Calculated properties

r2SCAN predicts that monoclinic NaH3Se2O6 [P21/c] has a modulus of elasticity in shear of 14.3 GPa, a Young's modulus of 35.2 GPa, a Poisson's ratio σ of 0.23, a density of 3.24 g/cm3, a bulk modulus of 19.5 GPa and an AU of 1.4. In experiments on it, the density is 3.18 g/cm³ (298 K, X-ray density, X-ray diffraction).